Computed values

Within r²SCAN, Ni3Zr2Si4 (Cmce) is found to have a width of the hyperbolic range of photon energy of 0.00 eV, a chroma C* of 2, a lightness L* of 74, a redness a* of 2, a yellowness b* of 1 and a least plasma energy over polarisations of 2.39 eV.